LAK on r²SCAN geometries gives a Ga atom (neighbours O at 1.87, 1.90 and 1.91 Å; nearest metal Zn at 2.81 Å; 1.32 Å from the defect) with the most spin in its sphere at an O vacancy (charge +1; the missing O was bonded to 2 In and 1 Ga; nearest metals Ga at 1.3 Å, In at 2.3 Å, In at 3.0 Å, Zn at 3.1 Å and Zn at 3.6 Å) in amorphous InGaZnO4 (cooled at 270 K/ps) (remark: a learned potential made the glass; it may ionize in a larger cell; this form is never the stable one in HSE06) a s-channel spin population in the atom's projector augmented-wave sphere of 0.156 electrons, an α minus β p-electron population in the atom's PAW sphere of 0.111 electrons and a d contribution to the atomic spin moment inside the PAW sphere of -0.006 electrons.